Computed values

AgIn5 [#123]
functional: r2SCAN
unit-cell edge length a: 3.240 Å
c-axis lattice parameter: 13.92 Å
density: 7.749 g/cc
avg. NN distance rNN: 3.130 Å
shortest interatomic distance d_min: 3.019 Å

Ti5CrN6 [C2/m], Hf substituting for Ti (site 3 of 3), 1 in 15
functional: PBEsol
remark: not the ground state
density of states within about 0.4 eV of the Fermi energy: 0.488 states/eV per atom
spin polarisation in the vicinity of the Fermi level: 12.86 %
total spin magnetic moment of the cell: 6.026 Bohr magnetons
highest spin moment of any atom: 1.828 Bohr magnetons

RbAuI4O12 [#1], neutral O-site vacancy (site 6 of 6), 36 atoms/cell
functional: HSE06
average outward displacement of the defect's nearest neighbors: -0.135 Å
maximum host-atom displacement: 0.321 Å

Li2YLuF8 [#82]
functional: PBEsol
CBM effective mass: 0.58 m_e

Fe2CoNiGe8 [#71]
functional: optB88-vdW
remark: doubtful: it includes the strain energy of another functional's geometry
enthalpy of mixing ΔH_mix from the Cmmm end members FeCoGe4 and FeNiGe4: -3.230 meV per atom

Pt5SSe4Te5 [#156], neutral interstitial Cu atom, 45-atom supercell, elemental reference states
functional: HSE06
remark: doubtful: it includes the strain energy of another functional's geometry
formation energy E_f: 0.91 eV

HgZnCdSSe2 [#1]
functional: r2SCAN
polycrystalline shear modulus in the Voigt-Reuss-Hill approximation: 19.12 GPa
VRH Young's modulus: 51.68 GPa
enthalpy of mixing ΔH_mix from the Cm end members HgZn2SSe2 and HgCd2SSe2: 0.706 meV per atom
νH: 0.352
polycrystalline P-wave velocity: 3.694 km/s
transverse elastic wave velocity in the polycrystal: 1.767 km/s

ZrVGe [#139], (001) slab, 7.2 Å thick film
functional: vdW-DF-C09
vacuum work function: 2.74 eV